Computed values

Calculations on Zr(NMe2)4 adsorbed on fluorinated rutile SnO2(110), with 4.7 terminal F and 4.7 bridging F per nm² (coverage 0.78 per nm², reacted: its Zr on 2 F, rearranged, and in the adsorbate 1 N-N bond formed) with r2SCAN+rVV10 (remark: not checked against measurements; electrons probably enter the slab's conduction band, so it's sensitive to the cell and method; depends on the slab's thickness; other products may be lower) yield a reactive chemisorption energy, gas-phase reference (negative = exothermic) of -3.43 eV. With ωB97M-V//r2SCAN+rVV10, we obtain for atomic N adsorbed on InP(100)-(2×2), ending in P dimers with one H each (coverage 0.72 per nm², reacted: NH (with H from the surface, on In and P)) (remark: not checked against measurements; other products may be lower) a reactive chemisorption energy, gas-phase reference (negative = exothermic) of -4.03 eV. With HSE06-D3//r2SCAN+rVV10, we obtain for C2H4 adsorbed on Si(100)-(2×1), with one F on each dimer atom (coverage 0.85 per nm², reacted: 2 of its C on 1 Si, inserted into a surface bond, and in the surface 1 Si-Si bond opened) (remark: not checked against measurements; other products may be lower) a reactive chemisorption energy, gas-phase reference (negative = exothermic) of -1.85 eV. Calculations on O₃/4H-SiC(11-20) (bare) (coverage 0.93 per nm², reacted: split into 3 × O (on Si), 2 O-O bonds opened) with r2SCAN+rVV10 (remark: this method missed its lab check; other products may be lower) yield a reactive chemisorption energy, gas-phase reference (negative = exothermic) of -10.39 eV.